DFT results

O_i near the SiO2/Si3N4 interface (2.4 Å from interface 1 in a-Si3N4, bonded to 2 Si for q = 0 and to 2 Si for q = -2) was studied in HSE06 hybrid DFT (remark: one site in one model), where its spin-only total magnetic moment of the supercell, charge state -1 equals 1 μ_B, its closest-neighbor bond length of the O atom, to Si, charge state -1 equals 1.609 angstrom, its IAO charge on the oxygen atom (q = -1) equals -0.92 e and its largest Hirshfeld-projected spin on any one atom, an N atom, charge state -1 equals 0.66 μ_B. the oxidative addition reaction Pt(CH3)2 + CH3OH → PtH(CH3O)(CH3)2 in the gas phase was studied in ωB97M-V//ωB97X-D3(BJ) (remark: this method missed its lab check on transition metals' reaction enthalpies), where its ΔrH(298 K) equals -0.2 kJ/mol, its Gibbs free energy of reaction at 100 °C and 1 bar equals 58.8 kJ/mol, its Gibbs free energy of reaction at 200 °C and 1 bar equals 75.0 kJ/mol, its Gibbs free energy of reaction at 300 °C and 1 bar equals 91.0 kJ/mol and its Gibbs free energy of reaction at 400 °C and 1 bar equals 107.0 kJ/mol. Within rev-vdW-DF2//r²SCAN+rVV10, the reaction N-H* + SiMe3(NEt2) → N-SiMe3* + HNEt2 (first ligand exchange) on (0001) surface of β-Si3N4 covered by 6.0 NH2 and 6.0 NH per nm² (in-plane supercell area 1.50 nm²) (remark: not checked against measurements; includes a rearrangement after desorption; the by-product is still bonded) is found to have an E_des (product) of -1.53 eV. the reaction cyclo[CH2CH2CH2CH2CH2]* → cyclo[CH2CH2CH2CH2CH]* + H* on Co/Si-terminated CoSi(100) was studied in harmonic transition-state theory on rev-vdW-DF2 (remark: this method missed its lab check on barriers), where its log10(k1/s⁻¹), forward step, T = 200 °C equals 5.6, its log10(k1/s⁻¹), forward step, T = 300 °C equals 6.7, its log10(k1/s⁻¹), forward step, T = 400 °C equals 7.5, its log10 of the reverse rate constant in s⁻¹ at 300 °C, per site at unit coverages equals 8.3 and its reactive sticking coefficient at 300 °C (log10) equals -4.0.